First-principles data

Task: estimate the rev-vdW-DF2 result for solid Ga2(C7H16NO2)2(Me)4 (C7H16NO2 has SMILES COCCNCC(C)(C)[O-]) (molecular solid, P$\bar{1}$, 2 f.u. per primitive cell, assumed isostructural with the aluminum analogue).
Answer: shortest intermolecular Ga···C distance 4.13 Å